Computed values

GLLB-SC gives SrZnO2 (strontium zinc oxide) (space group P3m1, trigonal) (pressure: 0.5 GPa) a me* of 0.35 m₀.
PBE+rVV10L predicts that rocksalt zirconium nitride (remark: without LO-TO splitting) has a top zone-centre optical mode of 486 cm^-1.
PET-OMat-S (machine-learned potential) gives RuNiAl4 (space group I4/mmm, tetragonal) (-0.5% equibiaxial strain in (001)) a volume of 16.0 Å^3/atom.
HSEsol predicts that Si3P4 (space group P31c) has a calculated electronic band gap of 1.31 eV.